Calculated properties

With GFN1-xTB (tight binding), we obtain for Al$_3$InP$_2$SbAs [Amm2] (remark: without LO-TO splitting) an ω$_{max}$(Γ) of 395 1/cm.
With HSE06, we obtain for AgMgNaF$_6$ [P312] a volume of 13.6 Å³/atom.